Computed values

formula  system  method  remark  O 1s BE shift (initial state only) vs. mean O BE of the defect-free film [eV]  initial-state O 1s core-level binding energy shift relative to the same atom in the defect-free structure [eV]
a-InGaZnO₄ model prepared by cooling at 3 K/ps  O atom (bonded to 1 In, 1 Ga and 1 Zn; 3.10 Å from the defect) at an O vacancy (charge +2; the missing O was bonded to 2 In, 1 Ga and 1 Zn; nearest metals Zn at 2.0 Å, In at 2.4 Å, Ga at 2.6 Å, In at 2.8 Å and Zn at 3.2 Å)  r2SCAN  not checked against measurements; a learned potential made the glass; without the cell's charged background, about 0.2 eV higher per unit of positive charge; with the core hole its sign may differ  -0.02  0.26